DFT results

Q: What does HSE06 give for orthorhombic Y2SeS2 (space group Immm)?
A: The HSE06-calculated scattering efficiency S of the strongest Raman band above 50 cm⁻¹ is 291.0 10⁻⁹ per cm and steradian, the total Raman dS/dΩ (HSE06, non-LO modes with ω > 50 cm⁻¹) is 899.0 10⁻⁹ per cm and steradian, the area of the most intense Raman band as a percentage of the total spectral area (HSE06) is 32 % and the highest Γ-point phonon frequency without LO–TO splitting (HSE06) is 308 1/cm.

Task: estimate the HSE06 result for tetragonal BeIn2S4 (space group I-42m).
Answer: HSE06-calculated scattering efficiency S of the strongest Raman band above 50 cm⁻¹ 967.6 10⁻⁹ per cm and steradian, total Raman dS/dΩ (HSE06, non-LO modes with ω > 50 cm⁻¹) 2816.1 10⁻⁹ per cm and steradian, area of the most intense Raman band as a percentage of the total spectral area (HSE06) 34 % and highest Γ-point phonon frequency without LO–TO splitting (HSE06) 547 1/cm